First-principles data

Within r2SCAN+rVV10, Sr2ThC6 (space group P21/c) is found to have a formation energy per atom of -0.22 eV atom⁻¹.
CdCu2O4 (space group I41/amd) was studied in DFT (r2SCAN), where its formation energy per atom equals -0.80 eV atom⁻¹.
Experiment gives NaN3 (R-3m) a formation enthalpy of 21.7 kJ/mol (298.15 K). Within r2SCAN+rVV10, NaN3 (space group Cmce) is found to have a formation energy per atom of -0.10 eV atom⁻¹.
Within DFT (r2SCAN), Ag4Ca7Si4 (space group P-43m) is found to have a formation energy per atom of -0.33 eV atom⁻¹.
Ni4Nb3Ti3Si6 (space group Cm) (non-spin-polarized) was studied in DFT (r2SCAN), where its formation energy per atom equals -0.79 eV atom⁻¹.
Within r2SCAN+rVV10, B2AsP (space group R3m) is found to have a formation energy per atom of -0.29 eV atom⁻¹.
BaZrN2 (space group P4/nmm) was studied in r2SCAN+rVV10, where its formation energy per atom equals -1.60 eV atom⁻¹.
Within HSE06+D3, TiS2Cl2 (space group C2/m) is found to have a formation energy per atom of -1.31 eV atom⁻¹.